[PBEsol] MnPt₂CoB₂ (space group Cm), +2.4% biaxial strain parallel to (001): longest B bond length in the first coordination shell = 1.948 Å, lattice strain perpendicular to the (001) planes = -3.134 %
[LDA] Zn4GeSi3Sb8 (space group P-4): cell volume per atom = 27 Å³/atom
[PBE] FeNiH₄ (space group Cmmm): cell volume per atom = 7 Å³/atom
[r2SCAN0] ordered Ge₀.₁₂₅Si₀.₈₇₅ (space group Cm), P1 before optimization: calculated VBM–CBM gap = 2.0 eV
[rev-vdW-DF2] Zn₄SnSe₄Te (space group R3m): formation energy = -0.4 eV atom⁻¹
[PBEsol] InScO₃ (space group R3̄c) (remark: without LO-TO splitting): highest-frequency Γ mode without LO–TO splitting = 642 1/cm
[r2SCAN] YScGaN₃ (space group Pm): mean radius of the first coordination shell around the gallium site = 2.201 Å
[PET-OMat-S (machine-learned potential)] C16 Zr₂Rh, -1.5% biaxial strain parallel to (001) (remark: without LO-TO splitting): highest-frequency Γ mode without LO–TO splitting = 206 1/cm
[HSE06@PBE] CsInSe3 (space group P21/c): calculated lowest direct band-gap energy E_dir = 2.350 eV
[rSCAN] Al4P3As (space group Amm2): electron effective mass m* = 0.31 m₀
[rev-vdW-DF2] ZrSiCSn (space group R3m): density = 5.907 g/cm3, mean nearest-neighbour distance = 2.225 Å, lattice parameter a = 3.152 Å, lattice constant c = 24.50 Å, ⟨d⟩ from the Zr site to its 7 NNs = 3.076 Å
[BLYP] MoSeTe (space group Imm2), 65% unlike-species pairs, Imm2 ordering (remark: doubtful: it includes the strain energy of another functional's geometry): formation energy = -0.4 eV atom⁻¹
[PBEsol] Sr₂ZnN₂ (space group I4/mmm), using the Ca₂ZnN₂ cell parameters: calculated lowest direct band-gap energy E_dir = 0.722 eV
[PBEsol] GaAlNP (space group P3m1), +1% biaxial strain in the (0001) plane: strain energy = 2.223 meV/atom, average in-plane stress (tensile positive) = 2.352 GPa
[r2SCAN] ordered Cd₀.₅Hg₀.₅S (space group P4̄m2): cell volume per atom = 26 Å³/atom
[PBEsol0] zirconium germanate (space group P4̄m2): calculated VBM–CBM gap = 3.4 eV
[EAM (force field)] CoPt₂Ni (space group R3̄m): bulk elastic modulus = 222 GPa
[r2SCAN] RuIrO4 (space group Cmmm), -2.25% biaxial strain in the (100) plane: lattice parameter a = 6.433 Å, length of lattice vector b = 6.217 Å, lattice constant c = 3.077 Å, density = 9.642 g/cm3, mean nearest-neighbour distance = 1.934 Å, min. Ru–1NN distance = 1.944 Å
[GW (G₀W₀@PBE)] cubic perovskite rubidium zinc fluoride (space group Pm3̄m): calculated lowest direct band-gap energy E_dir = 8.472 eV
[PBE] ordered W₀.₈Mo₀.₂N (space group Amm2), -1% uniaxial strain parallel to [010]: lattice parameter a = 2.910 Å, length of lattice vector b = 2.842 Å, lattice constant c = 24.88 Å, density = 14.55 g/cm3, mean nearest-neighbour distance = 2.191 Å, min. Mo–1NN distance = 2.200 Å
[LDA] ordered NaMg₀.₅Zn₀.₅As (space group P4̄m2), -1% biaxial strain parallel to (001) (remark: without LO-TO splitting): highest-frequency Γ mode without LO–TO splitting = 328 1/cm
[LAK] Cr₄N (space group P4̄3m): calculated VBM–CBM gap = 0.0 eV
[PBE+U] cubic PTO, starting from the Pm-3m structure: modulus of rigidity (Hill average) = 96.25 GPa, Young's modulus (Voigt–Reuss–Hill average) = 244.7 GPa, polycrystalline Poisson's ratio ν (Hill average) = 0.271, speed of sound (longitudinal, polycrystalline) = 6.205 km/s, transverse wave speed c_T in a polycrystalline solid = 3.478 km/s; vs experiment: PbTiO3 (P4mm): Young's modulus 81 GPa (298 K); PbTiO3 (phase not stated): Poisson's ratio 0.2 (approximate, ceramic with PbTiO3 main phase)
[PET-OMat-S (machine-learned potential)] 15R-zinc sulphide, sheared by +1.12% between the [11̄00] and [0001] axes: strain energy = 0.249 meV/atom, shearing stress (τ) = 0.346 GPa